When a N(O)-W(Hf) pair in HfZrO4 (space group #7) (polar orthorhombic phase, Hf and Zr in alternate (001) planes, charge -1, spin 1, on the O site with 2 Hf and 2 Zr at a mean 2.19 Å, about C1 symmetry, nucleus: Zr with 6 O at 2.07 to 2.27 Å and 1 N at 2.09 Å, 3.4 Å from the atom with the most spin) is calculated with PBEsol on HSE06 geometries (remark: hardly checked against measurements for such a metal; the isotropic part is numerically unsure by about 3 MHz; the isotropic part lacks core polarization), the isotropic ⁹¹Zr hyperfine coupling a is -3.98 MHz.

When Nb on Zr's site next to a vacancy of O in monoclinic ZrO2 (space group P21/c) (charge -2, spin 1/2, on the O site with 4 Zr at a mean 2.21 Å, about C1 symmetry, nucleus: Zr with 6 O at 2.08 to 2.26 Å, 3.2 Å from the atom with the most spin) is calculated with PBEsol on HSE06 geometries (remark: hardly checked against measurements for such a metal; the isotropic part is numerically unsure by about 3 MHz; the isotropic part lacks core polarization), the isotropic ⁹¹Zr hyperfine coupling a is 10.5 MHz.